DFT results

pyrochlore Ho2Hf2O7 was studied in DFT (r2SCAN) (remark: 4f moments left out), where its net magnetic moment μ equals 0.00 μ_B/atom.
ordered Ge0.125Si0.875 (space group P-43m) was studied in hybrid DFT (HSE06), where its net magnetic moment μ equals 0.00 μ_B/atom.
Within hybrid DFT (HSE06), CuBe2GaTe4 (space group I-42m) is found to have a net magnetic moment μ of 0.00 μ_B/atom.
Within r2SCANh, Ba(ClO3)2 (space group Fdd2) is found to have a net magnetic moment μ of 0.00 μ_B/atom.
BaTi2As2O (space group P4/mmm) was studied in DFT (r2SCAN), where its net magnetic moment μ equals 0.00 μ_B/atom.
Within r2SCAN+rVV10, Sc2CoAgSn2 (space group P3m1) is found to have a net magnetic moment μ of 0.00 μ_B/atom.
SrSbBr (space group P2_1/m) was studied in r2SCAN+rVV10, where its net magnetic moment μ equals 0.00 μ_B/atom.
MgAuGa (space group P-62m) was studied in DFT (r2SCAN), where its net magnetic moment μ equals 0.00 μ_B/atom.
Pt2Te3 (space group R-3m) was studied in rev-vdW-DF2, where its net magnetic moment μ equals 0.00 μ_B/atom.
Ag2HgSnS4 (space group I-42m) was studied in r2SCAN+rVV10, where its net magnetic moment μ equals 0.00 μ_B/atom.
Ag2BeSiSe4 (space group I-4) was studied in hybrid DFT (HSE06), where its net magnetic moment μ equals 0.00 μ_B/atom.
Within DFT (r2SCAN), Mn5Co6As (space group Cmmm) is found to have a net magnetic moment μ of 1.83 μ_B/atom.
Within r2SCAN+U, SrNiF4 (space group Cmc2_1) is found to have a net magnetic moment μ of 0.00 μ_B/atom.
MgCr2S4 (space group C2/m) was studied in DFT (r2SCAN), where its net magnetic moment μ equals 0.00 μ_B/atom.
Within r2SCAN+rVV10, Sc2(SeO3)3 (space group P6_3/m) is found to have a net magnetic moment μ of 0.00 μ_B/atom.
ScGaO3 (space group Pna21) was studied in DFT (r2SCAN), where its net magnetic moment μ equals 0.00 μ_B/atom.